DFT results

| compound | system | method | remark | quadrupole coupling C_Q of ¹⁷O [MHz] |
|---|---|---|---|---|
| amorphous InGaZnO$_{4}$ | O atom (bonded to 2 In and 1 Ga at 1.84 to 2.20 Å), defect-free, quenched sample 5 | r²SCAN with semicore states | such values missed their lab check; a learned potential made the glass | 4.25 |